hexagonal yttrium hafnium boride (YHfB$_4$) (space group P6/mmm, No. 191)
functional: r2SCAN meta-GGA
net spin moment: 0.00 μB/atom